Computed values

According to r²SCAN+rVV10, CsKVS3 [No. 12] has a mean Bader charge (Cs) of 0.81 e, a mean Bader charge (K) of 0.84 e, a mean Bader charge (V) of 1.51 e and a mean Bader charge (S) of -1.05 e.
At the HSE06 level, Ga2Si2O7 [No. 12] shows a calculated band gap of 5.74 eV.